When the etch step (*NH)3SiF + HF(g) + HF(g) → (*NH)2SiF2 + *NH2 + HF(g) (HF breaking the Si-N back bond, with a second HF as the proton's relay; NH in place of three of the site's O neighbours) on OH-terminated α-cristobalite SiO2(101) (4.9 single silanols/nm²) (1.63 nm² surface cell) is calculated with rev-vdW-DF2//r2SCAN+rVV10 (remark: r2SCAN+rVV10 missed its lab check on barriers; a higher saddle may lie on the way; the saddle covers only a later part of the step; the saddle covers only part of the step), the backward barrier from the adsorbed product state is 0.28 eV.